Computed values

double perovskite Ba2MgWO6 in Fm-3m, Cu substituting for Mg, 1 in 4; r²SCAN; substitution energy: 5.35 eV
ZrTiO4 in I-4m2, Bi substituting for Ti, under -1% of biaxial strain in the (001) plane, 1 in 5; PET-OMat-S+D3(BJ) (machine-learned potential); substitution energy: 6.94 eV